Simulation summary

Q: What does rev-vdW-DF2 on r²SCAN+rVV10 geometries give for the reaction Si-O + H2 → Si-H + H-O of one molecule with one Si-O bond in vitreous MgSiO3 (at one 1.56 Å bond chosen for a low-energy saddle point, where the Si under attack has 4 O neighbours and the leaving O has 1 Si and 1 Mg, its other bond lying at 144° to this one) (remark: the same calculation in r2SCAN+rVV10 missed its lab check on reaction energies; a learned potential made the glass; the search is unsure in glasses with a metal; the attacked bond doesn't fully break)?
A: The Δ_rE relative to the infinitely separated molecule and glass, negative if exoergic is 1.20 eV.

Q: What does r²SCAN+rVV10 give for a 1T-SnS2-monolayer-supported Zn6 cluster (most favorable stacked or standing-up configuration)?
A: The shortest intracluster Zn–Zn distance is 2.36 angstrom, the min. distance to a surface sulfur atom is 2.36 angstrom, the Q_Bader of the cluster is 2.18 e, the total Hirshfeld spin moment of the cluster is 0.0 μB and the E_adh (vs. isolated cluster at its as-adsorbed geometry, positive if bound) is 4.50 eV.

Task: estimate the ωB97M-V//r²SCAN+rVV10 result for the reaction Mn* + 2 Cl* + PF3(g) → Mn vacancy + MnCl2(PF3)(g) at a top Mn atom (originally bonded to 5 Cl) on MnCl2(10-14) (1.58 nm² cell) (remark: not checked against measurements).
Answer: net reaction energy per atom removed 2.83 eV

Q: What does PBEsol give for interphase-boundary diffusion of F along coincidence-matched Ru(0001)/Ti-terminated TiN(111) (16:13 lattice match, 13.9° rotation, strains of 0.3% and 0.3% in TiN) (remark: the same calculation in r2SCAN missed its lab check; an idealized interface)?
A: The relative stability of substitutional F (energy above the lowest-energy F state there) is 0.87 eV, the energy of the F_Ru–V_Ru pair relative to the most stable F state there is 1.53 eV and the E(F_i) − E(most stable F state there) is 0.00 eV.

Q: What does r²SCAN on r²SCAN+rVV10 geometries give for an F atom (bonded to C; F-C 1.37 Å) of intact adsorbed hexafluorobutadiene on pristine monoclinic HfO2(-111) (surface coverage 0.76 nm⁻²) (remark: at best metastable, as a reacted form is lower)?
A: The ground-state q_Bader(F) is -0.66 e, the Q_Bader of F (final state, incl. core-hole charge) is 0.05 e and the adsorbate Bader electron gain in the core-hole state (overstates charge transfer) is 0.19.

Task: estimate the r²SCAN on r²SCAN+rVV10 geometries result for a C atom (in C6H6N; bonded to 2 C and N) of reacted aniline (split into C7H9N (with CH3 from the slab, with no bond to the surface) and H (on O)) on α-cristobalite SiO2(101) with 4.9 OCH3 per nm² (coverage 0.61 per nm²) (remark: other products may be lower).
Answer: ground-state q_Bader(C) 0.43 e, Q_Bader of C (final state, incl. core-hole charge) -0.84 e and adsorbate Bader electron gain in the core-hole state (overstates charge transfer) 0.17

Task: estimate the r²SCAN+rVV10 result for a free-standing (111) film of 2 cation layers cut from non-polar orthorhombic (Pbcn) Hf0.5Zr0.5O2 (indexed on a 4.9 × 5.7 × 5.2 Å cell, Hf and Zr in alternate planes, bare) (remark: not checked against measurements; it may have no barrier to the lower form; only metastable).
Answer: magnitude of the cation off-centring relative to the anions, parallel to the surface, at the centre of the film 0.023 angstrom and mid-film cation–anion polar displacement (out-of-plane magnitude) 0.001 angstrom

Task: estimate the rev-vdW-DF2 result for *N2H4 → *NH2NH + *H on (CH3)3CN*-precovered Mo(321), 3.0 (CH3)3CN* nm⁻² (1.67 nm² surface supercell) (remark: this method missed its lab check on clean surfaces' barriers; the layer has a lower arrangement that the search missed; the search may have missed a lower arrangement of the layer; the clean surface's cell may differ in width).
Answer: coverage-induced shift of the transition-state energy from its clean-surface value, both relative to the gas phase 0.23 eV